Computed values

crystal & space group & case & theory & remark & result \\
\hline
SbB3N2P2 & Pm & 20 GPa & DFT-PBEsol & - & volume 10 Å³ per atom \\
PdCoOS & R3m & - & DFT-PBE & doubtful & density of states within about 0.2 eV of the Fermi level 0.356 states/eV per atom \\